HSE predicts that an interstitial phosphorus atom (P_i) in tetragonal BaO3Ti (space group P4mm, no. 99) (remark: the perfect host is probably unstable at 0 K; a lower state may be missing; an unsure finite-size correction; the host's gap is unsure; this method missed its lab check) has a (3+/5+) charge transition level above the VBM of 1.98 eV and a (3+/5+) charge transition level below the CBM of 1.39 eV.

rev-vdW-DF2//r2SCAN+rVV10 predicts that the reaction N(g) → N(surface) on initially clean Ru(0001) after adsorption of 5.3 N atoms per nm² (in-plane supercell area: 0.76 nm2) (remark: r2SCAN+rVV10 missed its lab check) has a coverage-averaged reaction energy, 0 → this coverage of -6.08 eV.

transition-state theory on ωB97M(2)//PBE0-D3(BJ) gives the gas-phase reaction TeH(vinyl) → Te + C2H4 (remark: not checked against measurements; the products need a change of spin) a log10 of the high-pressure-limit rate constant in s⁻¹ at 200 °C of -2.3, a log10 of the high-pressure-limit rate constant in s⁻¹ at 300 °C of 0.4 and a log10 of the high-pressure-limit rate constant in s⁻¹ at 400 °C of 2.2.

r2SCAN+rVV10 gives the band of the Hf-O stretch of OH bonded to Hf (mixed with the torsion of OH bonded to Hf; one mode per cell) at the reacting site before the step OH* + EtSH → SEt* + H2O on hydroxyl-terminated monoclinic HfO2(-111) with 2.3 terminal and 2.3 bridged OH per nm² (slab model with a cell area of 1.3 nm²) (remark: not checked against measurements) a per-cell infrared absorption intensity for light polarized normal to the surface of 3.7 km/mol.

RPBE//rev-vdW-DF2 gives SiH2I* → SiH2* + I* on Co/Si-terminated CoSi(100) (remark: the saddle has no imaginary mode on a rigid slab) a reaction barrier measured from the adsorbed reactant of 0.15 eV.

ωB97M-V on a saddle from the learned potential OrbMol-v2 gives the gas-phase formation of RuH(O)F3 and BH2F from RuOF4 and BH3 via ligand exchange (remark: not checked against measurements; DFT didn't confirm this saddle) a relative electronic energy ΔE of the singlet TS (separated reactants as zero) of -20.3 kJ/mol.

harmonic transition-state theory on optB88-vdW//rev-vdW-DF2 gives Nb(CO)4(ads) → Nb(CO)3(ads) + CO(ads) on NbSi2(10-12) with Si termination (remark: the same calculation in rev-vdW-DF2 missed its lab check on barriers; the surface itself rearranges) a log10 of the rate constant of the forward reaction in s⁻¹ at 200 °C of 7.1, a log10 of the rate constant of the forward reaction in s⁻¹ at 300 °C of 8.3 and a log10 of the rate constant of the forward reaction in s⁻¹ at 400 °C of 9.2.

r2SCAN+rVV10 gives one N2 molecule on free-standing pristine hexagonal bilayer SiO2 a zero-point energy correction at the permeation transition state relative to the free gas of 0.057 eV.

DLPNO-CCSD(T)/CBS//B3LYP-D4 plus ωB97M-V/SMD solvation gives the formation of Ti(OH)3(OP(O)(OH)2) and Si(OH)4 from Ti(OH)3(OSi(OH)3) and H3PO4 in water (1 M undissociated species in pure water, implicit solvent only) (remark: checked against only a few measurements) a ΔG_rxn at 25 °C of -6.6 kJ/mol.

PBEsol ΔSCF on r2SCAN geometries predicts that a hydrogen–hydrogen defect pair (H_i–H_i) in cuprite (Cu2O) (charge 0, atom: Cu with 2 O at 1.84 to 1.85 Å, 3.2 Å from the defect) (remark: such values missed their lab check, which had only other elements) has a binding-energy shift of the Cu 2p photoemission peak from its position in the defect-free material of -0.11 eV.

transition-state theory on r2SCAN+rVV10 predicts that tetrakis(ethylmethylamido)hafnium adsorbed on a full inhibitor layer of butanethiol (bound by BuSH → C4H9S* + ½ H2; 6.1 per nm²), less one molecule per cell, on pristine Cu(111) (in-plane cell area 1.48 nm², pressure of the gas 10 Pa) (remark: not checked against measurements; with estimated vibrations) has a lg θ_eq for molecular adsorption at 250 °C, with no reactions considered of -10.9.

HSE predicts that a Si dangling bond (backed by three Si, a centre of the Pb family) near the interface of SiO2 on a Si(110) substrate (0.9 Å from interface 2 on the Si side) (remark: one site in one model; this method failed its lab check) has a trap energy E_T − E_V for the 0/-1 transition, with respect to the a-SiO2 valence band of 4.73 eV and a trap depth below the conduction band of amorphous SiO2, 0/-1 transition of 2.74 eV.

PW6B95-D3(BJ)//ωB97X-D3(BJ) predicts that the homogeneous gas reaction in which MoCl4 oxidatively adds SiH4 to afford MoH(SiH3)Cl4 (remark: the same calculation in ωB97M-V missed its lab check on transition metals' reaction enthalpies; a species has a lower, rearranged form) has an enthalpy of reaction at 298 K of 118.2 kJ/mol.

HSE predicts that an oxygen-site vacancy (VO) in HfO4Zr (space group Pc, no. 7) (polar orthorhombic phase, Hf and Zr in alternate (001) planes, charge +1, spin 1/2, on the O site with 1 Hf and 2 Zr at a mean 2.11 Å, about C1 symmetry, nucleus: O with 2 Zr at 2.11 to 2.36 Å and 2 Hf at 2.18 to 2.19 Å, 4.5 Å from the atom with the most spin) has a principal component of A(¹⁷O) with the smallest absolute value of -6.41 MHz, an intermediate-magnitude principal value of the ¹⁷O hyperfine tensor of -6.59 MHz, a principal component of A(¹⁷O) with the largest absolute value of -18.0 MHz and a core-polarisation term of the isotropic ¹⁷O HFCC of 2.48 MHz.

HSE06-D3(BJ)//r2SCAN+rVV10 gives the reaction N-H* + HfCp2Cl2 → N-Hf(C5H5)2Cl* + HCl (HfCp2Cl2 = dichlorobis(cyclopentadienyl)hafnium) at a full inhibitor layer of acetic acid (bound by AcOH + NH2* → C2H3O2* + NH3; 4.3 per nm²) on amorphous Si3N4 film surface with NH2 and NH site densities of 4.3 and 4.3 nm⁻², respectively (1.16 nm² periodic slab model) (remark: not checked against measurements; a higher saddle may lie on the way; a spectator ligand has slipped on or left its metal; its edge-sharing tetrahedra may be unusually reactive; one patch of a glass that a learned potential made; the slab has a lower form) an E_TS − E(separated reactants) of 2.86 eV, an activation energy E_a referenced to the adsorbed state of 3.82 eV and a TS energy on the inhibited surface relative to that on the uninhibited surface, each at its best site of 3.06 eV.

r2SCAN on HSE06 geometries predicts that a boron–boron defect pair (BGa–BGa) in GaN (charge +1, spin 1/2, about C1 symmetry, nucleus: Ga with 4 N at 1.91 to 2.01 Å, 2.01 Å from the atom with the most spin) has a ⁶⁹Ga quadrupolar coupling constant C_Q of 17.4 MHz and a ∫(ρ↑ − ρ↓) dV over the atom's Voronoi cell of -0.006 electrons.

HSE06-D3//r2SCAN+rVV10 gives (2,4-dimethylpentadienyl)(ethylcyclopentadienyl)ruthenium adsorbed on hydroxylated anatase TiO2(001), with 4.7 terminal OH per nm² (coverage 0.78 per nm², intact) (remark: not checked against measurements; the real surface's reconstruction is left out) a ΔE_ads (negative means binding) of -1.28 eV.

r2SCAN+rVV10 gives a slab model of the monoclinic ZrO2 (111) surface (P21/c, free-standing, 5 cation layers) (clean surface, 1×2 supercell) (remark: not checked against measurements) an interlayer spacing between cation layers 1 and 2 (numbered from the surface, averaged over both faces) of 2.832 Å and an interlayer spacing between cation layers 2 and 3 (numbered from the surface, averaged over both faces) of 2.846 Å.

PBEsol at r2SCAN's lattice gives interstitial C next to interstitial O in diamond cubic Si (space group Fd-3m) (charge 0, Cs symmetry) an average C–Si bond length (3 bonds of the defect C, 64-site supercell, single k-point) of 1.783 Å and an average O–Si bond length (2 bonds of the defect O, 64-site supercell, single k-point) of 1.769 Å.

RPBE//r2SCAN+rVV10 predicts that the reaction Sn (second layer) + Si (top layer) → Sn (top layer) + Si (second layer) (direct exchange between the top two layers; the two bonded atoms swap places directly, with no adatom or vacancy to help) on hydrogen-terminated Si(001)-2×1 surface, in-plane strain −1.5% (positive = tensile) (2.29 nm² simulation cell) (remark: not checked against measurements) has a barrier height of 2.53 eV and an energy barrier of the reverse step of 2.59 eV.

r2SCAN+rVV10//rev-vdW-DF2 predicts that the decomposition Al(CH3)Br* → Al(CH3)* + Br* over Al-terminated γ-TiAl(110) (remark: the same calculation in rev-vdW-DF2 missed its lab check; the slab's lower magnetic state isn't used) has a reaction barrier measured from the adsorbed reactant of 0.11 eV.

rev-vdW-DF2 predicts that the reaction Ti(cyclo[CCHCHCHCH])* → Ti* + cyclo[CCHCHCHCH]* on Si-terminated C54-TiSi2(111) (remark: this method missed its lab check) has a reaction barrier measured from the adsorbed reactant of 2.37 eV.

RPBE on r2SCAN+rVV10 geometries predicts that Ca (single atom) / free-standing pristine 1L 1T-SnS2 (remark: the same calculation in r2SCAN+rVV10 missed its lab check) has an E_sheet + E_free atom − E_sheet+atom at the most stable site of 4.30 eV and a saddle-point energy for permeation relative to the free atom of -1.76 eV.

transition-state theory on optB88-vdW//r2SCAN+rVV10 (no better than guessing on published processes) predicts that the initial uptake of tetrakis(ethylmethylamido)hafnium after the inhibitor butylphosphonic acid (100 Pa; a full layer wherever it stays) on bare Cu(111) surface relative to amorphous SiO2 with 4.1 OH nm⁻² (under 10 Pa of precursor) (remark: r2SCAN+rVV10 missed its lab check on sticking probabilities; first steps on ideal surfaces, not a film's selectivity; one patch of a glass that a learned potential made; the slab has a lower form; this approach missed its lab check on selectivity; uptake on Cu(111) is rough; uptake on SiO2 is rough) has a log10 of the uptake rate ratio of Cu(111) to SiO2 at 150 °C of -35.2, a log10 of the uptake rate ratio of Cu(111) to SiO2 at 250 °C of -27.8 and a log10 of the uptake rate ratio of Cu(111) to SiO2 at 350 °C of -22.8.

r²SCAN predicts that an O atom (bonded to 2 In and 1 Ga; 2.73 Å from the defect) at an O vacancy holding two H (charge 0; as two H on metals; the missing O was bonded to 2 In and 2 Ga; nearest metals Ga at 1.8 Å, In at 2.1 Å, Ga at 2.4 Å, In at 2.5 Å and In at 3.6 Å) in amorphous InGaZnO4 (cooled at 270 K/ps) (remark: such values missed their lab check; a learned potential made the glass) has a ¹⁷O QCC (C_Q) of 4.66 MHz and an electric-field-gradient (EFG) asymmetry η of 0.65.

r2SCAN ΔSCF on r2SCAN+rVV10 geometries gives a surface O atom (bonded to 2 Al, and to Hf of the adsorbate; 0.1 Å below the adsorbate-free surface's top heavy atom; one of 2 alike) beside the adsorbed product of the step O-H* + O-HfCl3* → (O)2HfCl2* + HCl (earlier: HfCl4 binds at O-H and loses Cl as HCl) on hydroxylated α-Al2O3(0001) slab carrying 15.3 bridging OH groups per square nanometer of surface (surface concentration Γ = 0.73 nm⁻²) (remark: its lab check passed, but had no case like this; the product may have lower forms) an O 1s core-electron binding energy (CEBE) from the adsorbate-free substrate's vacuum level on a scale anchored to one measured line of 534.17 eV, an oxygen 1s core-electron binding energy shift (ΔCEBE) from the same level in the substrate of -0.07 eV, an O 1s initial-state shift vs. the substrate line of 0.03 eV and a ΔBE_final(O 1s) vs. substrate peak of -0.10 eV.

HSE06 on r2SCAN geometries predicts that a Zn atom (bonded to 3 O at 1.87 to 1.93 Å) in amorphous In-Ga-Zn oxide (In:Ga:Zn = 2:1:3) (defect-free, quenched sample 1) (remark: such values missed their lab check; a learned potential made the glass) has a ⁶⁷Zn C_Q of 54.4 MHz.

HSE gives a hydrogen–carbon defect pair (H_i–C_O) in monoclinic Ga2O3 (charge 0, spin 1/2, on the O site with 3 Ga at a mean 1.91 Å, about Cs symmetry, nucleus: O with 3 Ga at 1.84 to 1.94 Å, 3.0 Å from the atom with the most spin, mean of 2 alike) (remark: this charge is never the stable one) an integrated p spin density inside the atomic PAW sphere of 0.011 electrons.

scalar-relativistic ωB97M-V predicts that the B–Mg pair (neutral atoms, isolated) (collision: head-on, energy: CM frame, electronic state: lowest found) (remark: not checked against measurements) has a distance of closest approach at 1000 eV of 0.2474 Å and a distance of closest approach at 3000 eV of 0.133 Å.

r2SCAN-D4//ωB97X-D3(BJ) predicts that the gas-phase dissociation Ti(C5Me5)(OMe) → Ti(OMe) + C5Me5 (remark: not checked against measurements; a ground state's spin is unsure) has a D_0 of 4.18 eV.

rev-vdW-DF2 gives Ag_4 on clean Ge(100)-p(2×2) with buckled dimers (lowest-energy geometry found, no chemical reaction with the support) (remark: the same calculation in r2SCAN+rVV10 missed its lab check; may include a change of the surface itself) an energy released per atom when isolated adatoms aggregate into the cluster (positive if exothermic) of 0.42 eV.

LAK on r2SCAN geometries predicts that an In atom (neighbours O at 2.09, 2.09, 2.09, 2.16 and 2.29 Å; nearest metal In at 3.22 Å; 3.16 Å from the defect) at an O vacancy holding one H (charge 0; as H on metal; the missing O was bonded to 1 In and 2 Zn; nearest metals Zn at 1.8 Å, Zn at 2.0 Å, In at 2.1 Å, In at 3.2 Å and Zn at 3.3 Å) in a-InZnO (In:Zn = 1:2) (remark: a learned potential made the glass; it may ionize in a larger cell; this form is never the stable one in HSE06) has a s-like net spin within the atom's PAW radius of 0.004 electrons, a p component of the local spin magnetization in the PAW sphere of 0.002 electrons and a spin-up minus spin-down d occupation in the atom's PAW sphere of 0.001 electrons.